Computed values

| formula | space group | functional | remark | ΔH_f [eV atom⁻¹] | experimental value |
|---|---|---|---|---|---|
| SnSi4O9 | C2, no. 5 | HSE06 | doubtful: it includes the strain energy of another functional's geometry | -2.56 | - |
| PbNbNO2 | I4cm, no. 108 | TM | - | -1.59 | - |
| NbNi5 | F-43m, no. 216 | PET-OMat-S (machine-learned potential) | - | -0.18 | - |
| Hf2Sn2PtS10 | P-3m1, no. 164 | PBEsol | doubtful: it includes the strain energy of another functional's geometry | -0.92 | - |
| Sc2H2ClBr3 | P3m1, no. 156 | LDA | - | -1.87 | - |
| Ti4Pt4In2BiSb | I-4, no. 82 | HSE06 | - | -0.86 | - |
| alpha-PbO2 | Pbcn | GAM | doubtful: it includes the strain energy of another functional's geometry | -0.65 | formation enthalpy -265.77 kJ/mol (α, orthorhombic, 298 K) |
| NaLiCdI4 | P2/m, no. 10 | MACE-MPA-0 (machine-learned potential) | - | -1.10 | - |